formula; symmetry; case; functional; remark; hydrostatic strain-induced shift in formation energy for charge state q = -3 at ΔV/V = +1.5%, with EF at the valence band maximum [meV]; ΔE_form (+2% biaxial strain, (001) plane, q = -3, EF at VBM) [meV]; formation enthalpy change of the defect in charge state -3 with uniaxial loading along [100] to +1% strain, preferred orientation, Fermi energy at the valence-band edge [meV]
anatase titanium dioxide; I41/amd; vacancy–hydrogen complex (v_Ti–H_i), minimum-energy configuration at every charge state; hybrid DFT (HSE06); "an unsure charge correction; not checked against measurements"; -92; -582; -105